Computed values

Pd3CuAu2In6 [#148]; DFT (PBEsol); bulk modulus K: 98 GPa
chi-WCo3, (10-10) in-plane biaxial strain of +3%; EAM (force field); lowest Γ-point phonon frequency excluding acoustic modes (imaginary reported as negative): 59.85 cm-1
Sn2GeSi [#156], (11-20) in-plane biaxial strain of +0.75%; r2SCAN meta-GGA; mean atomic volume: 28 Å³/atom
WMoRuPt [#47]; DFT (PBEsol); lowest Γ-point phonon frequency excluding acoustic modes (imaginary reported as negative): 116.2 cm-1; electron-phonon coupling parameter: 0.456; mean free path of electrons at room temperature: 8.812 nm